At the r²SCAN + T-matrix and Boltzmann transport level, B on Ga's site in α-Ga2O3 in R-3c (charge +4, B relaxed off the site, no free-carrier scattering, 1e20 defects/cm³) (remark: this method missed its lab check on dopants that give free carriers; rough, as an atom is too loosely held to be harmonic) shows an average mass-only phonon-defect scattering rate at 1.5 THz of 0.16 ns⁻¹, an average mass-only phonon-defect scattering rate at 2 THz of 0.49 ns⁻¹, an average mass-only phonon-defect scattering rate at 3 THz of 2.5 ns⁻¹, an average mass-only phonon-defect scattering rate at 4 THz of 11 ns⁻¹, an average mass-only phonon-defect scattering rate at 6 THz of 50 ns⁻¹ and an average mass-only phonon-defect scattering rate at 8 THz of 61 ns⁻¹.